compound  symmetry  theory  result
C21H28N2O6  P1  r2SCAN+rVV10  per-atom electron population of the occupied C(2p) states 2.7; carbon 2p band centre (filled states only, valence band top at zero) -4.93 eV; per-atom electron population of the occupied H(1s) states 0.7; hydrogen 1s band centre (filled states only, valence band top at zero) -5.12 eV; per-atom electron population of the occupied O(2p) states 4.6; oxygen 2p band centre (filled states only, valence band top at zero) -3.59 eV
Tl2SrTe2O6  C2/m  hybrid DFT (HSE06)  calculated energy gap 2.4 eV
TiK3Br6  P21/c  r2SCAN+U+rVV10  m*_DOS (electrons) 7.1 m_0; effective conduction band density of states (300 K) 4.7e+20 cm^-3; separation between the lowest conduction band and the next one of the same spin 0.00 eV; energy of the opposite-spin conduction band minimum above the CBM 0.68 eV; mh* 15 m_0; mh* (DOS) 9.8 m_0
CuSeO3·2H2O  P212121  r2SCAN+U  net spin moment 0.0 μ_B/atom